Computed values

formula	system	method	remark	¹¹⁵In quadrupolar coupling constant C_Q [MHz]	EFG tensor asymmetry
amorphous InGaZnO4 with a low mass density of 4.75 g cm⁻³	In atom (bonded to 5 O at 2.06 to 2.25 Å), sample 3, generated by quenching, no defect introduced	r2SCAN meta-GGA	such values missed their lab check, which had only other elements; a learned potential made the glass	310	0.69